First-principles data

- the gas-phase dissociation RhHCl2⁻ → RhCl2⁻ + H: ωB97M-V//ωB97X-D3(BJ) (remark: not checked against measurements) dissociation energy at 0 K 2.45 eV
- gas-phase dissociation nPrSH⁻ (in loosely held pieces) → CH3CH2CH2S + H⁻, parent molecule: 1-propanethiol: ωB97M-V//ωB97X-D3(BJ) (remark: not checked against measurements; the ion is at best metastable) dissociation energy at 0 K 2.24 eV
- gas-phase dissociation AlH2(NEtMe2)⁻ → AlH(NEtMe2) + H⁻: ωB97M-V//ωB97X-D3(BJ) (remark: not checked against measurements) dissociation energy at 0 K 1.98 eV
- gas-phase dissociation Hf(NMe2)3(OEt)⁺ → Hf(NMe2)2(OEt) + NMe2⁺: ωB97M-V//ωB97X-D3(BJ) (remark: not checked against measurements; a ground state's spin is unsure; the ion is taken intact, though it has a lower isomer) dissociation energy at 0 K 5.93 eV
- gas-phase dissociation BCl2(dmae)⁺ → BCl(dmae)⁺ + Cl, dmae: 2-dimethylaminoethoxo: ωB97M-V//ωB97X-D3(BJ) (remark: not checked against measurements) dissociation energy at 0 K 0.19 eV
- the gas-phase dissociation GeFCl2⁻ → GeFCl + Cl⁻: ωB97M-V//ωB97X-D3(BJ) (remark: not checked against measurements) dissociation energy at 0 K 2.02 eV
- gas-phase dissociation ZrCl(OMe)⁺ → ZrCl⁺ + OCH3: ωB97M-V//ωB97X-D3(BJ) (remark: not checked against measurements) dissociation energy at 0 K 5.29 eV
- the gas-phase dissociation GeMe3(OCH2CF3)⁺ → GeMe2(OCH2CF3) + CH3⁺: ωB97M-V//ωB97X-D3(BJ) (remark: not checked against measurements) dissociation energy at 0 K 3.92 eV
- gas-phase dissociation CF3OO⁺ (in loosely held pieces) → CF3O⁺ (much stretched) + O, parent molecule: trifluoromethylperoxyl radical: ωB97M-V//ωB97X-D3(BJ) (remark: not checked against measurements; DFT may falsely share the charge between the ion's pieces) dissociation energy at 0 K 5.01 eV
- [SiCl(NH2)3]⁻ (loose complex) → Cl⁻ + Si(NH2)3 in the gas phase: ωB97M-V//ωB97X-D3(BJ) (remark: not checked against measurements; the ion is at best metastable) dissociation energy at 0 K 0.68 eV
- the gas-phase dissociation Nb(SiH3)F4⁺ (rearranged) → NbF4⁺ + SiH3: ωB97M-V//ωB97X-D3(BJ) (remark: not checked against measurements) dissociation energy at 0 K 2.24 eV
- SF4Br⁻(g) → SF4(g) + Br⁻(g): ωB97M-V//ωB97X-D3(BJ) (remark: not checked against measurements) dissociation energy at 0 K 0.79 eV
- gas-phase dissociation SnMe(OH)2⁻ → SnMe(OH)⁻ + OH: ωB97M-V//ωB97X-D3(BJ) (remark: not checked against measurements) dissociation energy at 0 K 4.10 eV
- MnI(CO)5⁻(g) → Mn(CO)5(g) + I⁻(g): ωB97M-V//ωB97X-D3(BJ) (remark: not checked against measurements) dissociation energy at 0 K 0.86 eV
- the gas-phase dissociation H2NCH2CH2NH2⁺ → NH2CH2CH2 + NH2⁺, parent molecule: ethylenediamine: ωB97M-V//ωB97X-D3(BJ) (remark: not checked against measurements) dissociation energy at 0 K 6.75 eV
- gas-phase dissociation GeMeI3⁻ → GeI3 + CH3⁻: ωB97M-V//ωB97X-D3(BJ) (remark: not checked against measurements) dissociation energy at 0 K 4.93 eV
- Cu(N2)⁻ + Cl dissociation channel of isolated CuCl(N2)⁻: ωB97M-V//ωB97X-D3(BJ) (remark: not checked against measurements) dissociation energy at 0 K 4.13 eV
- gas-phase dissociation AlH(CF3)⁺ (rearranged) → AlH + CF3⁺: ωB97M-V//ωB97X-D3(BJ) (remark: not checked against measurements) dissociation energy at 0 K 4.68 eV
- gas-phase dissociation TiF4(SMe2)⁺ (in loosely held pieces) → TiF3(SMe2) + F⁺: ωB97M-V//ωB97X-D3(BJ) (remark: not checked against measurements) dissociation energy at 0 K 13.85 eV
- gas-phase dissociation InMe(OSiMe3)⁻ → InMe⁻ + OSiMe3: ωB97M-V//ωB97X-D3(BJ) (remark: not checked against measurements) dissociation energy at 0 K 4.49 eV
- gas-phase dissociation TaF4(NHMe)⁻ → TaF3(NHMe) + F⁻: ωB97M-V//ωB97X-D3(BJ) (remark: not checked against measurements) dissociation energy at 0 K 3.73 eV
- gas-phase fragmentation of TiCl(NH2)2⁺ to Cl⁺ and neutral Ti(NH2)2: ωB97M-V//ωB97X-D3(BJ) (remark: not checked against measurements) dissociation energy at 0 K 10.65 eV
- the gas-phase dissociation FeCl2(CO)4⁻ → FeCl(CO)4 + Cl⁻: ωB97M-V//ωB97X-D3(BJ) (remark: not checked against measurements; far from the other functionals) dissociation energy at 0 K 1.21 eV
- gas-phase dissociation Hf(NH2)(NMe2)2⁻ → Hf(NH2)(NMe2) + NMe2⁻: ωB97M-V//ωB97X-D3(BJ) (remark: not checked against measurements) dissociation energy at 0 K 3.39 eV
- gas-phase dissociation Ge(OH)(acac)⁻ → Ge(OH) + acac⁻, acac: acetylacetonato: ωB97M-V//ωB97X-D3(BJ) (remark: not checked against measurements) dissociation energy at 0 K 1.94 eV
- gas-phase dissociation AlH(OtBu)⁺ (rearranged) → AlH⁺ + OtBu: ωB97M-V//ωB97X-D3(BJ) (remark: not checked against measurements) dissociation energy at 0 K 5.08 eV
- gas-phase dissociation Ga(CH2SiMe3)Cl2⁺ → Ga(CH2SiMe3)Cl⁺ + Cl: ωB97M-V//ωB97X-D3(BJ) (remark: not checked against measurements) dissociation energy at 0 K 1.50 eV
- GeH2F⁻(g) → GeHF(g) + H⁻(g): ωB97M-V//ωB97X-D3(BJ) (remark: not checked against measurements) dissociation energy at 0 K 3.06 eV
- gas-phase dissociation CNMe⁻ (in loosely held pieces) → CN + CH3⁻, parent molecule: methyl isocyanide: ωB97M-V//ωB97X-D3(BJ) (remark: not checked against measurements; unsure, as CCSD(T) disagrees; the ion is at best metastable; a dipole-bound anion wouldn't show in this basis) dissociation energy at 0 K 4.27 eV
- the gas-phase dissociation AlH(NMe3)⁺ → AlH⁺ + NMe3: ωB97M-V//ωB97X-D3(BJ) (remark: not checked against measurements) dissociation energy at 0 K 2.60 eV
- the gas-phase dissociation V(vinyl)Cl3⁻ → V(vinyl)Cl2⁻ (rearranged) + Cl: ωB97M-V//ωB97X-D3(BJ) (remark: not checked against measurements; unsure, as CCSD(T) disagrees) dissociation energy at 0 K 4.37 eV
- gas-phase dissociation GaMe(O2CH)⁺ → GaMe + O2CH⁺ (rearranged): ωB97M-V//ωB97X-D3(BJ) (remark: not checked against measurements) dissociation energy at 0 K 3.93 eV